Calculated properties

Formula & Case & Theory & Remark & Binding energy of the Co 2p3/2 photoemission line (zero at the Fermi level, calibrated using one measured line) [eV] \\
\hline
Co(0001) (clean surface) & surface Co atom (bonded to 9 Co, and to O of the adsorbate; 0.3 Å above the adsorbate-free surface's top heavy atom) beside intact adsorbed N2O, 1.19 nm⁻² coverage & r2SCAN ΔSCF on r2SCAN+rVV10 geometries & its calibration, in a metal, may not carry over; at best metastable, as a reacted form is lower; about the mean of a spin-split line & 778.45 \\